* an O vacancy near the interface of amorphous Al2O3 on amorphous SiO2, 1.4 Å into the amorphous SiO2 from interface 2, at a site bonded to 1 Al + 1 Si: TASK (remark: one site in one model; a metastable level in HSE06; not converged with the cell's size; the same calculation in HSE06 missed its lab check) transition level above valence band of amorphous Al2O3 (+2/+1) 3.20 eV, transition level above valence band of amorphous Al2O3 (+1/0) 2.69 eV